LaHfSbO$_6$ (P312) (+1% (11$\bar{2}$0) biaxial strain) was studied in PBEsol0, where its calculated minimum direct energy gap equals 5.843 eV and its median of the optical transition energies equals 11.38 eV. Within B1WC, SeO$_2$ (P2$_1$2$_1$2$_1$) ([100]–[001] shear strain: +3.6%) is found to have a calculated minimum direct energy gap of 4.726 eV. Within HSE06+D3, C$_5$H$_6$N$_2$O$_4$ (P$\bar{1}$) (external pressure of 3 GPa) is found to have a calculated minimum direct energy gap of 4.870 eV. Within HISS+SOC, Mg$_2$AgF$_5$ (Cmcm) (+1% (001) biaxial strain) is found to have a calculated minimum direct energy gap of 5.262 eV, a ΔE vs. the undeformed cell of 1.038 meV per atom and an average in-plane normal stress (+ tensile, − compressive) of 1.317 GPa.